Calculated properties

## PdAu<sub>3</sub>(1 0 0) surface in C2/m, monoclinic, 9.4 Å film
EAM (force field) results
surface energy: 1.05 J/m2

## Y<sub>2</sub>HfGeO<sub>7</sub>(0 1 0) surface in Cm, monoclinic, 13.9 Å film
MACE-MPA-0 (machine-learned potential) results
surface energy: 1.20 J/m2

## ilmenite MgSnO<sub>3</sub>(11-20) surface, 5.3 Å film
revPBE+D3(BJ) results
remark: doubtful: it includes the strain energy of another functional's geometry
surface energy: 1.76 J/m2

## ordered In<sub>0.6</sub>Al<sub>0.4</sub>P(11-20) surface in R3m, rhombohedral, 4.1 Å film
PBEsol results
remark: doubtful: it includes the strain energy of another functional's geometry
surface energy: 0.62 J/m2

## AlN(11-20) surface, 9.4 Å film
PBEsol results
remark: doubtful: it includes the strain energy of another functional's geometry
surface energy: 2.38 J/m2

## ordered Ge<sub>0.5</sub>Si<sub>0.5</sub>O<sub>2</sub>(1 1 0) surface in C222<sub>1</sub>, orthorhombic, 5.1 Å film
PBE+D3 results
remark: doubtful: it includes the strain energy of another functional's geometry
surface energy: 0.65 J/m2

## Al<sub>2</sub>NP(11-20) surface in P3m1, trigonal, 3.4 Å film
MACE-MPA-0 (machine-learned potential) results
surface energy: 0.62 J/m2

## B2 ScRu(1 1 0) surface in Pm-3m, cubic, 4.5 Å film
PET-MAD-S 1.6 (machine-learned potential) results
surface energy: 2.02 J/m2

## TaAs(1 0 0) surface in I4<sub>1</sub>md, tetragonal, 6.9 Å film
PBE results
remark: doubtful: it includes the strain energy of another functional's geometry
surface energy: 2.16 J/m2

## InAl<sub>2</sub>As<sub>3</sub>(11-20) surface in P3m1, trigonal, 8.2 Å film
r2SCAN results
surface energy: 0.70 J/m2

## Zn2SeTe in P3m1, (11-20) surface, 4.1 Å film
PET-OMAD-S (machine-learned potential) results
surface energy: 0.25 J/m2

## Al2PAs in R3m, (11-20) surface, 9.9 Å film
PBE results
surface energy: 0.78 J/m2

## ordered Cd<sub>0.8</sub>Hg<sub>0.2</sub>S(1 0 0) surface in I-4m2, tetragonal, 4.2 Å film
PBE results
surface energy: 0.24 J/m2

## γ′-NbCo<sub>3</sub>(1 1 1) surface, 6.2 Å film
PBE results
remark: doubtful: it includes the strain energy of another functional's geometry
surface energy: 2.63 J/m2

## ZrSiO<sub>4</sub>(1 1 0) surface in I4<sub>1</sub>/amd, tetragonal, 7.0 Å film
PBE results
remark: doubtful: it includes the strain energy of another functional's geometry
surface energy: 1.10 J/m2

## Ti in Fm-3m, (111) surface, 19.0 Å film
vdW-DF-cx results
remark: doubtful: it includes the strain energy of another functional's geometry
surface energy: 2.10 J/m2
lab value: Ti (phase not stated): mean surface energy 1.69 J/m² (at the melting point)